{"compound": "(001)Si/SiO2 structure (model no. 3)", "system": "Si atom (bonded to 1 F at 1.58 Å and 3 O at 1.60 to 1.62 Å; bonded to the added F; 3.8 Å into the amorphous SiO2 from the interface) at an O dangling bond (backed by one Si) with F in place of the O (charge 0; 5.4 Å into the amorphous SiO2 from the interface) in a stack", "method": "r²SCAN ΔSCF on HSE06 geometries", "remark": "atoms' shifts narrowly missed their lab check; one small model of the interface; the frozen core made Si's shifts 12% too large in test molecules; includes this model's interface dipole", "Si 2p BE shift (zero at the mean line inside defect-free Si) [eV]": 4.52}